compound & space group & method & volume [Å^3/atom] \\
\hline
orthorhombic Rb$_2$PtBr$_3$Cl & Amm2 & r²SCAN+rVV10 & 34.5 \\